First-principles data

MoCoP2 (P63/mmc)
functional: r2SCAN meta-GGA
ε_2 at 3 eV excluding the intraband (Drude) term: 17
ε_2 at 5 eV excluding the intraband (Drude) term: 11

AlIr₂LaCa (Imm2, No. 44)
functional: r2SCAN meta-GGA
ε_2 at 0.5 eV excluding the intraband (Drude) term: 30
ε_2 at 0.75 eV excluding the intraband (Drude) term: 37
ε_2 at 1 eV excluding the intraband (Drude) term: 28
ε_2 at 1.25 eV excluding the intraband (Drude) term: 25
ε_2 at 1.5 eV excluding the intraband (Drude) term: 22
ε_2 at 2 eV excluding the intraband (Drude) term: 14

Zn₂Ni₆Sc₃ (Im3̄m, No. 229)
functional: r2SCAN meta-GGA
ε_2 at 3 eV excluding the intraband (Drude) term: 9.9
ε_2 at 5 eV excluding the intraband (Drude) term: 7.1

LaNi4Al (P-6m2)
functional: r2SCAN meta-GGA
ε_2 at 3 eV excluding the intraband (Drude) term: 12
ε_2 at 5 eV excluding the intraband (Drude) term: 7.1